## anti-K2NiF4-type Sr4Sb2O
HSE results
theoretical least direct gap: 1.71 eV